DFT results

Formula; Symmetry; Case; Functional; Result
monoclinic Nb₂P₄O₁₅; P2₁; hole self-trapping; r²SCAN; "trapping energy 1.08 eV; level above valence band 2.75 eV; distortion energy 1.67 eV"
monoclinic InScF₄; C2/c; excess electron self-trapped as a small polaron; r²SCAN; "trapping energy 1.08 eV; level below conduction band 2.58 eV; distortion energy 1.50 eV; hopping barrier 0.41 eV"
V5Mo2; C2/m; (001) surface, ending in half a plane of V over V and Mo; r²SCAN; work function 3.9 eV
orthorhombic Al₂SrS₄; Fddd; N_S, Wyckoff position 32h (0.01, 0.35, 0.5), at the chemical potential limit most favourable to the defect; r2SCAN with HSE06 band edges; "formation energy with Fermi level at valence band top (charge +2) 1.53 eV; formation energy with Fermi level at valence band top (charge 0) 2.93 eV; formation energy with Fermi level at valence band top (charge -1) 4.39 eV"
monoclinic SrZn₂As₂O₈; P2₁/c; V_As, Wyck. 4e, frac. coords 0.45 0.7 0.06, defect's lowest-energy growth limit; r2SCAN with HSE06 band edges; "formation energy with Fermi level at valence band top (charge -3) 16.30 eV; formation energy with Fermi level at valence band top (charge -4) 21.43 eV; formation energy with Fermi level at valence band top (charge -5) 25.94 eV"
Ge2TeSe; Pm; (010) surface, ending in half a plane of GeSe over GeTe; r2SCAN+rVV10; tensile surface stress averaged over directions 0.3 N/m
diamond (C); -; I_C, in the growth environment that most promotes this defect; r2SCAN with HSE06 band edges; formation energy with Fermi level in mid gap 24.46 eV
orthorhombic KLiWO₄·H₂O; Pbca; V_W×, in the tungsten-rich limit; r²SCAN; formation energy 12.5 eV